DFT results

* elementary step CoCl₂* + SiI₃* → CoCl* + SiClI₃* on Si-terminated CoSi₂(111): RPBE//rev-vdW-DF2 (remark: this method puts whole depositions too far uphill) energy of reaction with all species adsorbed separately 0.57 eV